Within r²SCAN, tetragonal AgPd2Sc3 (space group P4/mmm) is found to have a width of the hyperbolic frequency range of 0.00 eV and a mean imaginary dielectric constant ε₂ due to interband transitions at wavelengths of 800 to 2500 nm of 16. Within r²SCAN+rVV10, orthorhombic BaCl8In2Pa (space group Pmmm) is found to have an absolute local spin moment on Pa including SOC of 0.84 μB. monoclinic F6GdK2Rb (space group C2/m) was studied in r²SCAN, where its 4f-projected electron count per Gd site in the occupied bands equals 7.1, its occupied Gd 4f band center relative to the valence band maximum equals -0.64 eV, its 2p-projected electron count per F site in the occupied bands equals 5.7 and its occupied F 2p band center relative to the valence band maximum equals -1.44 eV. triclinic (NH4)2Zn5(HPO3)6·4H2O (space group P-1) was studied in r²SCAN+rVV10, where its conduction-band effective mass along the [01−1] axis equals 0.82 m_e, its electron effective mass m_e* at 4° to [011] equals 1.0 m_e and its conduction-band effective mass 2° off the bc-plane normal equals 20 m_e. trigonal Ac2F2SSe (space group P-3m1) was studied in r²SCAN, where its energy separation ΔE to the next valence band equals 0.00 eV. Within r²SCAN+U+rVV10, Cr2O5 (space group P-1) is found to have a net magnetic moment μ of 0.00 μ_B/atom. orthorhombic NH4F·NH3 (space group Pca21) was studied in r²SCAN+rVV10, where its electron effective mass along b equals 0.56 m_e, its electron effective mass along the a axis equals 0.56 m_e and its electron effective mass along the c axis equals 0.57 m_e. monoclinic BiP2RbS6 (space group P21) was studied in r²SCAN+rVV10, where its energy above the convex hull equals 0.0 meV/atom, its atomisation energy per atom equals 3.53 eV/atom, its crystal density equals 3.66 g cm⁻³ and its formation enthalpy with spin-orbit coupling equals -0.608 eV/atom.